Calculated properties

| crystal | system | theory | remark | result |
|---|---|---|---|---|
| Ru(0001) surface reaction CF3COCHCOCF3(ad) → CF2C(O)CHC(CF3)O(ad) + F(ad) | hfac: hexafluoroacetylacetonate | r2SCAN+rVV10//rev-vdW-DF2 | the same calculation in rev-vdW-DF2 missed its lab check | activation energy (E_a) relative to the adsorbed reactant state 0.77 eV |
| reaction chd* → cyclo[CH2CHCHCHCHCH]* + H* on Mo(110) precovered with 10.7 H per nm² | 1.12 nm² cell, chd: 1,3-cyclohexadiene | rev-vdW-DF2 | this method missed its lab check on clean surfaces' barriers | activation energy (E_a) relative to the adsorbed reactant state 0.19 eV; ΔE_a,app (covered − clean), with gas-phase reference states 0.31 eV |
| formation of Cu(acac)* and P(CH3)3* from the adsorbed acetylacetonato complex Cu(P(CH3)3)(acac) on Cu(111) | acac: acetylacetonate | RPBE//rev-vdW-DF2 | the reactant is unbound in this method, so this means little | activation energy (E_a) relative to the adsorbed reactant state 0.61 eV |
| cyclo[CH(SiH)CHCHCHCH]* decomposition to adsorbed cyclopentadienyl and SiH* over Si-terminated tetragonal MoSi2(112) | - | r2SCAN+rVV10//rev-vdW-DF2 | the same calculation in rev-vdW-DF2 missed its lab check; the surface itself rearranges; the saddle has no imaginary mode on a rigid slab | activation energy (E_a) relative to the adsorbed reactant state 0.67 eV |
| the reaction CH3CH2OH* → CH3CHOH* + H* on Ir(111) precovered with 11.6 F per nm² | 1.03 nm² cell | optB88-vdW//rev-vdW-DF2 | the same calculation in rev-vdW-DF2 missed its lab check on clean surfaces' barriers | activation energy (E_a) relative to the adsorbed reactant state 0.80 eV; reverse E_a relative to isolated adsorbed products 0.78 eV; ΔE_a,app (covered − clean), with gas-phase reference states -1.37 eV |
| Ti(CH2)Cl3* → TiCl3* + CH2* on the Si-terminated C49-TiSi2(021) surface (a < c < b) | - | rev-vdW-DF2 | this method missed its lab check | activation energy (E_a) relative to the adsorbed reactant state 0.46 eV |
| SiH2F(a) → SiH2(a) + F(a) on NiSi(111)-Ni/Si | - | RPBE//rev-vdW-DF2 | - | activation energy (E_a) relative to the adsorbed reactant state 0.72 eV |
| reaction Co(iPr-dad)* → Co* + iPr-dad* on Co/Si-terminated CoSi(100) | iPr-dad: 1,4-diisopropyl-1,4-diazabutadiene | RPBE//rev-vdW-DF2 | the barrier may be too low, as DFT didn't follow the whole path; a much lower path may exist | activation energy (E_a) relative to the adsorbed reactant state 1.76 eV |
| reaction Ni(iPr-dad)* → Ni* + iPr-dad* on Ni-terminated δ-Ni2Si(100) (axes b < a < c) | iPr-dad: 1,4-diisopropyl-1,4-diazabutadiene | optB88-vdW//rev-vdW-DF2 | the same calculation in rev-vdW-DF2 missed its lab check; an earlier saddle may be higher | activation energy (E_a) relative to the adsorbed reactant state 0.36 eV |
| the reaction Rh(cod)(Cp)* → Rh(cyclo[CCHCHCHCH])(cod)* + H* on Rh(111) precovered with 10.2 H per nm² | 1.57 nm² cell, cod: 1,5-cyclooctadiene | optB88-vdW//rev-vdW-DF2 | the same calculation in rev-vdW-DF2 missed its lab check on clean surfaces' barriers; the barrier may be too high, as the path starts above the reactants' lowest state | activation energy (E_a) relative to the adsorbed reactant state 0.37 eV; ΔE_a,app (covered − clean), with gas-phase reference states 0.09 eV |
| reaction Mo(NH3)(Cp)* → Mo(Cp)* + NH3* on Mo/N-terminated β-Mo2N(001) | - | r2SCAN+rVV10//rev-vdW-DF2 | the same calculation in rev-vdW-DF2 missed its lab check | activation energy (E_a) relative to the adsorbed reactant state 0.04 eV |
| transfer of one I atom from adsorbed cyclo[CH(SiI2)CHCHCHCH] to the surface, giving cyclo[CH(SiI)CHCHCHCH]*, on the silicon-terminated (111) facet of CoSi2 | - | optB88-vdW//rev-vdW-DF2 | the same calculation in rev-vdW-DF2 missed its lab check; the saddle has no imaginary mode on a rigid slab | activation energy (E_a) relative to the adsorbed reactant state 0.06 eV |
| bond cleavage in CH2CH* to yield CH2* and CH* on the Si-terminated TiSi(210) slab (bulk cell with b < c < a) | - | rev-vdW-DF2 | this method missed its lab check | activation energy (E_a) relative to the adsorbed reactant state 1.48 eV |
| the reaction SiCl2I* → SiClI* + Cl* on Si-terminated PtSi(011) (axes b < a < c) | - | optB88-vdW//rev-vdW-DF2 | the same calculation in rev-vdW-DF2 missed its lab check | activation energy (E_a) relative to the adsorbed reactant state 0.37 eV |
| reaction Ni(CH3NC(CH3)NCH2)(Me-amd)* → Ni(Me-amd)* + CH3NC(CH3)NCH2* on Al/Ni-terminated NiAl(110) | Me-amd: N,N'-dimethylacetamidinate | rev-vdW-DF2 | this method missed its lab check | activation energy (E_a) relative to the adsorbed reactant state 0.35 eV |
| the reaction Ta(NH2)F2* → Ta(NH)F2* + H* on N-terminated ε-TaN(10-11) | - | optB88-vdW//rev-vdW-DF2 | the same calculation in rev-vdW-DF2 missed its lab check | activation energy (E_a) relative to the adsorbed reactant state 1.14 eV |